Q: What does r²SCAN+rVV10 give for BeGeW2Te6 (P-1)?
A: The average volume per atom is 27 Å³/atom.

Task: estimate the PBEsol result for TaTi2C2 (#164).
Answer: average volume per atom 12 Å³/atom

Q: What does r2SCAN give for Mg3Sr2S5 (#36)?
A: The average volume per atom is 24 Å³/atom.

Task: estimate the r2SCAN result for AlIn2O4 (#63).
Answer: average volume per atom 14 Å³/atom